Simulation summary

ordered Cd0.8Zn0.2Te [Imm2]; PET-MAD-S 1.6 (machine-learned potential); K0: 39 GPa
K3Ag3Bi2 [R-3m]; PBEsol; K0: 20 GPa
La5PdSn2 [I4/mmm]; PET-OMAD-S (machine-learned potential); K0: 52 GPa
NiCu3Ag2 [P-3m1]; EAM (force field); K0: 115 GPa
Ti2Ir2Rh3Pt [Fmmm]; PBEsol; K0: 285 GPa
InGa5P3Bi3 [P3m1]; PBEsol; K0: 52 GPa
Pt2AuZn3 [P4/mmm]; PBEsol; K0: 176 GPa
W2Pt [I4/mcm]; EAM (force field); K0: 336 GPa
Ca2SiSe5 [Cm]; PBEsol; K0: 36 GPa
Au4Ag [I4/mmm]; PET-OMat-S (machine-learned potential); K0: 123 GPa
Rh2ZnAl [P4/mmm]; HSE06; K0: 201 GPa
VOsPt2 [P4/mmm]; PET-OMat-S (machine-learned potential); K0: 271 GPa